Crystal	Space group	Case	Theory	Result
CuRh3H2	R-3m, #166	-	DFT (r2SCAN)	density 10.65 g/cm³; cohesive energy 4.09 eV/atom; states at Fermi level 0.705 per eV per atom
CoLaSiH	P4/nmm, #129	-	DFT (r2SCAN)	density 5.96 g/cm³; energy above competing phases -14 meV/atom; cohesive energy 4.61 eV/atom; states at Fermi level 0.48 per eV per atom
BiIBr2	C2/m, #12	-	r²SCAN+D4	density 5.32 g/cm³; energy above competing phases 43 meV/atom
Li2AuN3	R-3m	-	DFT (r2SCAN)	density 6.31 g/cm³; cohesive energy 3.79 eV/atom; states at Fermi level 0.309 per eV per atom
SnLiSb	F-43m, #216	-	DFT (PBEsol)	density 5.85 g/cm³; states at Fermi level 0.08 per eV per atom
Nb3KS6	P21/m, #11	-	DFT (r2SCAN)	density 3.51 g/cm³; cohesive energy 5.16 eV/atom; states at Fermi level 0.218 per eV per atom
SiTe	R3m, #160	treated as non-magnetic	r²SCAN+rVV10	density 5.22 g/cm³; cohesive energy 3.42 eV/atom; states at Fermi level 0.031 per eV per atom
Laves phase Bi2K	-	-	r²SCAN+rVV10	density 7.18 g/cm³; energy above competing phases -41 meV/atom; cohesive energy 2.36 eV/atom; states at Fermi level 0.38 per eV per atom